DFT results

[HSE] near-interface Ge dangling bond with two Si and one Ge back-bonds at SiO₂ on strain-relaxed Si₀.₅Ge₀.₅(001), 0.9 Å from interface 1 on the Si₀.₅Ge₀.₅ side (remark: one site in one model; this method failed its lab check on Si and SiC): E_t − E_v (0/-1), Si₀.₅Ge₀.₅ = 0.30 eV
[r²SCAN] Si vacancy near the interface of coherently strained Si₀.₅Ge₀.₅ on a Si(001) substrate, Si side of interface 1, 2.0 Å in, site bound to 4 Si (remark: one site in one model; a metastable level in HSE06; a nearby site is lower; a lower state of another sort isn't counted; the same calculation in HSE06 missed its lab check): E_t − E_v (0/-1), Si₀.₅Ge₀.₅ = 0.05 eV, E_t − E_v (-1/-2), Si₀.₅Ge₀.₅ = 0.01 eV
[r²SCAN] a Si dangling bond (backed by two Si and one Ge) near the interface of HfO2/SiO2 on Si0.5Ge0.5(001) strained to Si, 0.6 Å into the Si0.5Ge0.5 from interface 1, the upper (001) face of Si0.5Ge0.5 against SiO2 (remark: one site in one model; the same calculation in HSE06 failed its lab check on Si and SiC): E_t − E_v (0/-1), Si₀.₅Ge₀.₅ = 0.10 eV